DFT results

- SrCa2Se3 (P-3m1): M11 calculated smallest direct gap 8.388 eV